Simulation summary

TaNbNi2Pt2 in Pmm2 by optB88-vdW -> density of states N(E) averaged over approximately EF ± 0.4 eV 0.664 states/eV per atom
Al6GaInRh8 in I4/mmm by MS-PBEl -> density of states N(E) averaged over approximately EF ± 0.4 eV 0.358 states/eV per atom
CoGaNiSc in F-43m, Co_Sc⁰, 32-site supercell by r²SCAN+rVV10 -> density of states N(E) averaged over approximately EF ± 0.4 eV 0.353 states/eV per atom, spin polarisation near the Fermi level 32.97 %, cell spin magnetic moment 14 μ_B, highest spin magnetic moment among all atomic sites 2.211 μ_B
LaS2Y in R-3m by r2SCAN -> density of states N(E) averaged over approximately EF ± 0.4 eV 0.475 states/eV per atom